First-principles data

Compound, Method, Density of states N(E) averaged over approximately EF ± 0.4 eV [states/eV per atom]
B2 GaRh, MS2, 0.422